Computed values

When LaTi2Ga4 (space group I4/mmm) is calculated with PET-OMat-S (machine-learned potential), the C44 is 25.68 GPa and the Hill-averaged Poisson ratio is 0.303.